DFT results

Nd4CdS5F4 (P4/nmm, no. 129) / DFT (PBEsol) / density ρ: 6.15 g/cm3
IF5 (I4, no. 79) / r²SCAN with spin-orbit coupling / VBM spin splitting (r2SCAN): 1 meV / αR (VBM, r2SCAN): 0.01 eV Å / CB-edge spin splitting Δc from r2SCAN: 58 meV / valence-band-edge valley splitting calculated with r²SCAN: 0.000 meV
β-Cu2HgI4(101) slab (I-42m, no. 121) / r²SCAN+rVV10 / semi-local DFT electron affinity (EA): 4.31 eV / ionization energy (IE) calculated with a semilocal XC functional: 5.27 eV
Ru: the Ru(0001) surface with 1 N, 1 O, 1 Ru and 1 H added, structure 911a2d / PBEsol / total energy change from the initial state: -1.56 eV